First-principles data

| formula | case | theory | remark | Ga 2p3/2 binding energy (referenced to the vacuum level of the adsorbate-free surface, calibrated to one measured line) [eV] |
|---|---|---|---|---|
| bare, unpassivated (10-10) GaN | surface Ga atom (bonded to 4 N, and to Al of the adsorbate; 1.1 Å below the adsorbate-free surface's top heavy atom) beside reacted AlMe2Cl (split into CH3AlCl (on Ga and N) and CH3 (on Ga)), at a coverage of 1.01/nm² | PBEsol ΔSCF on r2SCAN+rVV10 geometries | its lab check passed, but had no case like this; its calibration, in a metal, may not carry over; other products may be lower | 1121.71 |
| pristine β-Ga<sub>2</sub>O<sub>3</sub>(010) | surface Ga atom (bonded to 3 O, and to F of the adsorbate; 0.1 Å below the adsorbate-free surface's top heavy atom) beside reacted hexafluorobutadiene (split into F (on Ga) and C4F5 (on Ga and O)), at a coverage of 0.73/nm² | PBEsol ΔSCF on r2SCAN+rVV10 geometries | its lab check passed, but had no case like this; the surface is metastable, as it has a lower form; its calibration, in a metal, may not carry over; other products may be lower | 1122.98 |